{"compound": "MgO", "space_group": "Fm-3m", "system": "in tension along [111], other stresses relaxed", "method": "r2SCAN meta-GGA", "remark": "past the first instability in r2SCAN", "separation of the magnesium–oxygen neighbours most extended by the load at 17.5% applied tensile strain [Å]": 2.218, "separation of the magnesium–oxygen neighbours most extended by the load at 20% applied tensile strain [Å]": 2.241, "separation of the magnesium–oxygen neighbours most extended by the load at 22.5% applied tensile strain [Å]": 2.264, "separation of the magnesium–oxygen neighbours most extended by the load at 25% applied tensile strain [Å]": 2.287, "separation of the magnesium–oxygen neighbours most extended by the load at 27.5% applied tensile strain [Å]": 2.312, "separation of the magnesium–oxygen neighbours most extended by the load at 30% applied tensile strain [Å]": 2.336}